Ga-Zn-O in the amorphous phase (Ga:Zn at. ratio 5:1), O atom (neighbours Ga at 1.82 Å (which has 4 O), Ga at 1.86 Å (3 O), Zn at 1.95 Å (3 O); 2.93 Å from the defect) at an O vacancy (charge 0; the missing O was bonded to 3 Ga; nearest metals Ga at 1.4 Å, Ga at 1.6 Å, Ga at 2.6 Å, Ga at 3.3 Å and Ga at 3.3 Å); LAK with a full core hole on r²SCAN geometries (remark: such values missed their lab check; a learned potential made the glass; includes a lasting rearrangement of the glass); ΔE_onset (O K-edge XAS, relative to the same atom without the defect) -0.27 eV; O K-edge NEXAFS centroid shift referenced to the same atom without the defect 0.23 eV